Within TM, Sn8Ni2AuPd (space group I4/mmm, #139) is found to have a formation energy from the elements of -0.3 eV per atom.
ZnCN2 (space group R-3m, #166) was studied in DFT-LDA, where its formation energy from the elements equals -0.3 eV per atom.
Within PET-OMat-S (machine-learned potential), Ag2ZnSnTe4 (space group I-4) is found to have a formation energy from the elements of -0.2 eV per atom.
Within HSE06 hybrid DFT, PdFrO2 (space group Cmcm, #63) is found to have a formation energy from the elements of -0.7 eV per atom.